[r2SCAN shifted to the HSE06 gap] F₇HfTm (P2₁, No. 4): refractive index at long wavelengths = 1.47, electronic permittivity = 2.17, refractive index at 589 nm = 1.48, birefringence at long wavelengths = 0.013, birefringence at 589 nm = 0.014, Abbe number = 96
[r²SCAN] BaInRhZn (R3m, No. 160) (remark: metallic, and in good metals electrons carry most of the heat): bulk over shear modulus = 3.47, longitudinal sound speed = 3.28 km/s, transverse sound speed = 1.50 km/s, mean sound speed = 1.69 km/s, Debye temperature = 169 K, minimum lattice thermal conductivity = 0.40 W/(m K)
[r²SCAN] Au₄CuYZn₂ (R3̄m, No. 166): field gradient Vzz (Zn) = 3.58 ×10²¹ V/m², field gradient's asymmetry (Zn) = 0.00, quadrupole coupling size (Zn) = 10.5 MHz, highest NQR line (Zn) = 3.16 MHz
[r2SCAN+rVV10] AlSe (R3m): elastic constant (C11) = 101 GPa, elastic constant (C12) = 27.2 GPa, elastic constant (C13) = 9.4 GPa, elastic constant (C33) = 32.1 GPa, elastic constant (C44) = 8.7 GPa, elastic constant (C14) = 2.2 GPa
[r2SCAN+U] Ga₂O₄V (Imma, No. 74): bulk over shear modulus = 2.40, longitudinal sound speed = 7.34 km/s, transverse sound speed = 3.80 km/s, mean sound speed = 4.25 km/s, Debye temperature = 579 K, minimum lattice thermal conductivity = 1.7 W/(m K)
[r²SCAN] CrMn₃V₂ (P4/mmm, No. 123): volume = 13.7 Å³ per atom
[r²SCAN] Ge₂PTi₃Zr₃ (P6̄2m, No. 189): energy of formation = -1.01 eV per atom
[r2SCAN+rVV10] I₆Na₂Pt (R3̄, No. 148): electrons per atom (filled shells, Pt 5d) = 8.7, band centre from the valence band top (filled shells, Pt 5d) = -3.49 eV, electrons per atom (filled shells, I 5p) = 5.3, band centre from the valence band top (filled shells, I 5p) = -1.63 eV
[r2SCAN shifted to the HSE06 gap] K2CuP2O7 (P-421m): onset of direct absorption at 1 per μm = 3.96 eV, computed onset above band gap = 0.01 eV, onset of direct absorption at 10 per μm = 3.97 eV, direct absorption at 589 nm = 0.00 per μm, efficiency of an ideal solar cell 0.5 μm thick by direct absorption = 0.0 %
[r²SCAN] CaGe3Se4 (Pm): hole mass (at 9° from a) = 0.17 m_e, hole mass (along b) = 0.40 m_e, hole mass (at 9° from the normal to the ab plane) = 0.42 m_e
[r²SCAN] NiRh₂Sc₄ (R3̄m, No. 166): interband ε2 (0.5 eV) = 36, interband ε2 (0.75 eV) = 32, interband ε2 (1 eV) = 36, interband ε2 (1.25 eV) = 28, interband ε2 (1.5 eV) = 23, interband ε2 (2 eV) = 13
[r²SCAN] Ca3Sm2PuN6 (C2/m): net moment without 4f moments = 2 μB per formula unit, magnetisation without 4f moments = 0.13 T
[r²SCAN] Ba4In2N (I41/amd): field gradient Vzz (In) = -5.92 ×10²¹ V/m², field gradient's asymmetry (In) = 0.53, quadrupole coupling size (In) = 111 MHz, highest NQR line (In) = 18.0 MHz, field gradient Vzz (N) = -0.81 ×10²¹ V/m², field gradient's asymmetry (N) = 0.00
[r²SCAN] La5Ir19P12 (P-62m): states at the Fermi level per eV per atom of its element (La 5d) = 0.36, states at the Fermi level per eV per atom of its element (La 4f) = 0.047, states at the Fermi level per eV per atom of its element (Ir 5d) = 0.49, states at the Fermi level per eV per atom of its element (P 3p) = 0.14
[r2SCAN shifted to the HSE06 gap] CaFe2O4-type BaDy₂O₄ (remark: 4f levels left out): onset of direct absorption at 1 per μm = 5.35 eV, computed onset above band gap = 0.60 eV, onset of direct absorption at 10 per μm = 6.47 eV, direct absorption at 589 nm = 0.00 per μm, efficiency of an ideal solar cell 0.5 μm thick by direct absorption = 0.0 %
[r²SCAN] BaSn (I4₁/amd, No. 141): bulk modulus = 28 GPa
[r2SCAN+rVV10] BiInSn₂ (P4/mmm, No. 123): states at Fermi level with spin-orbit coupling = 0.50 per eV per atom
[r²SCAN] GePdTa (Pnma, No. 62): permittivity at 633 nm (ε1) = 6.3, permittivity at 633 nm (ε2) = 21
[r²SCAN] BCoNi (Fmmm, No. 69): states at the Fermi level per eV per atom of its element (Co 3d) = 0.74, states at the Fermi level per eV per atom of its element (Ni 3d) = 0.62, states at the Fermi level per eV per atom of its element (B 2p) = 0.16
[r²SCAN] P₂RhRuSr (I4̄m2, No. 119): interband ε2 (0.5 eV) = 16, interband ε2 (0.75 eV) = 7.6, interband ε2 (1 eV) = 13, interband ε2 (1.25 eV) = 15, interband ε2 (1.5 eV) = 14, interband ε2 (2 eV) = 13
[r²SCAN] MgN₂STi₄ (P6̄m2, No. 187): energy of formation = -1.39 eV per atom
[r²SCAN] La₃Zn₂ (P4/mmm, No. 123): mean Bader basin volume (La) = 29.3 Å³, mean Bader basin volume (Zn) = 27.4 Å³
[r²SCAN] CuF₉Tl₃Zn₂ (C2/m, No. 12): effective density of valence states at 300 K = 1.1e+20 per cm³, distance to the next valence band of its spin = 0.25 eV, distance to the valence top of the other spin = 0.25 eV
[r2SCAN+rVV10] CsAgBiBr5 (C2/c): electrons per atom (filled shells, Cs 5p) = 6.0, band centre from the valence band top (filled shells, Cs 5p) = -6.93 eV, electrons per atom (filled shells, Ag 4d) = 9.9, band centre from the valence band top (filled shells, Ag 4d) = -1.91 eV, electrons per atom (filled shells, Bi 6s) = 2.0, band centre from the valence band top (filled shells, Bi 6s) = -9.77 eV